Calculated properties

[GGA-PBEsol] Na2MgGeO4 [Pmm2]: lowest optical phonon at the zone centre (negative if imaginary) = -250.7 cm⁻¹